At the r²SCAN level, amorphous HfO2 with a crystalline W3NbC4 overlayer, interfacial oxygen 2 nm⁻² (remark: a learned potential made the glass; this method failed its lab check) shows an effective work function (EWF) of 4.821 eV.